- InGaZnO4 quenched into the amorphous state at 270 K ps⁻¹, In atom (neighbours O at 2.07, 2.15, 2.15, 2.20, 2.23 and 2.31 Å; nearest metal Ga at 2.99 Å; 4.33 Å from the defect) at interstitial H (charge 0; as H on metal; nearest metals Zn at 1.7 Å, Zn at 1.9 Å, In at 2.7 Å, Ga at 2.9 Å and Ga at 3.1 Å): r2SCAN (remark: a learned potential made the glass; the structure isn't a minimum in HSE06; this method's Ga and In couplings were 30 to 70% too small in two measured radicals; the isotropic part lacks core polarization; this form is never the stable one in HSE06) ¹¹⁵In isotropic hyperfine coupling constant -23.7 MHz, ¹¹⁵In A-tensor principal value (smallest by absolute value) -20.4 MHz, ¹¹⁵In hyperfine interaction along the principal axis of second-strongest coupling -25.1 MHz, largest-magnitude eigenvalue of the In-115 hyperfine matrix -25.6 MHz